- NiTiSi4 (space group F222, orthorhombic): PBEsol+DMFT largest lasting magnetic moment of any d shell in the paramagnetic regime 0.087 Bohr magnetons, largest instantaneous d-shell magnetic moment 1.639 Bohr magnetons, effective mass enhancement 1.109